1. hexagonal Ni3In, ε = -2.4% along [1-100], all other strain components zero: PET-OMat-S (machine-learned potential) total energy per atom referenced to zero strain 5.223 meV/atom, uniaxial stress (tension positive) -5.569 GPa
2. Mg2AgInSe4 (I-42m), (100) plane strained biaxially by -0.75%: PET-OMat-S (machine-learned potential) total energy per atom referenced to zero strain 0.399 meV/atom, average in-plane stress (tensile positive) -0.310 GPa